{"formula": "vapor-phase protolysis Ir(cod)Cp + N₂H₄ -> Ir(NH₂NH)(cod) + CpH", "case": "cod: 1,5-cyclooctadiene", "xc": "r2SCAN-D4//ωB97X-D3(BJ)", "remark": "the same calculation in ωB97M-V missed its lab check on activation energies; the saddle lies below the separated products", "H(TS) − H(separated reactants) at 298 K on the singlet (S = 0) surface [kJ mol⁻¹]": 86.0}
{"formula": "the gas-phase protolysis Ta(CH3O)2(OH)3 + H2O → Ta(CH3O)(OH)4 + CH3OH", "xc": "r2SCAN-D4//ωB97X-D3(BJ)", "remark": "the same calculation in ωB97M-V missed its lab check on activation energies; the saddle lies below the separated products", "H(TS) − H(separated reactants) at 298 K on the singlet (S = 0) surface [kJ mol⁻¹]": -16.7}
{"formula": "gas-phase reaction SiClI₂CH₃ + HI → SiClI₃ + CH₄", "xc": "PBE0-D3(BJ)//ωB97X-D3(BJ)", "remark": "the same calculation in ωB97M-V missed its lab check on activation energies", "H(TS) − H(separated reactants) at 298 K on the singlet (S = 0) surface [kJ mol⁻¹]": 190.0}
{"formula": "vapor-phase conversion of HfH₂Cl₂ and SiH₄ into HfH₃Cl and SiH₃Cl by exchange of ligands", "xc": "r2SCAN-D4//ωB97X-D3(BJ)", "remark": "not checked against measurements; the saddle lies below the separated products", "H(TS) − H(separated reactants) at 298 K on the singlet (S = 0) surface [kJ mol⁻¹]": 97.7}
{"formula": "the gas-phase insertion TaH3Cp2 + GeH2 → TaH2(GeH3)Cp2", "xc": "ωB97M-V//ωB97X-D3(BJ)", "remark": "this method missed its lab check on activation energies", "H(TS) − H(separated reactants) at 298 K on the singlet (S = 0) surface [kJ mol⁻¹]": -81.1}
{"formula": "gas-phase reaction SiHCl₂F + HF → SiHClF₂ + HCl", "xc": "PW6B95-D3(BJ)//ωB97X-D3(BJ)", "remark": "the same calculation in ωB97M-V missed its lab check on activation energies", "H(TS) − H(separated reactants) at 298 K on the singlet (S = 0) surface [kJ mol⁻¹]": 98.0}
{"formula": "vapor-phase conversion of BBr₃ and Al(C₂H₅)₃ into BBr₂CH₂CH₃ and Al(C₂H₅)₂Br by exchange of ligands", "xc": "PW6B95-D3(BJ)//ωB97X-D3(BJ)", "remark": "not checked against measurements", "H(TS) − H(separated reactants) at 298 K on the singlet (S = 0) surface [kJ mol⁻¹]": -10.6}
{"formula": "the gas-phase protolysis WF6 + CH3SH → W(CH3S)F5 + HF", "xc": "CCSD(T)//ωB97X-D3(BJ)", "remark": "the same calculation in ωB97M-V missed its lab check on activation energies; its basis overbinds saddles with such heavy atoms, so the barrier is probably too low", "H(TS) − H(separated reactants) at 298 K on the singlet (S = 0) surface [kJ mol⁻¹]": 92.8}